DFT results

We ran r2SCAN on Pd5PtSn2 (space group Pbam) and found that its electric field gradient V<sub>zz</sub> at Pt is -18.6 ×10²¹ V/m² and its EFG asymmetry parameter η at the Pt site is 0.00.